{"formula": "triclinic Sr3Ga3N5", "sg": "P-1", "xc": "r2SCAN", "bulk elastic modulus [GPa]": 103}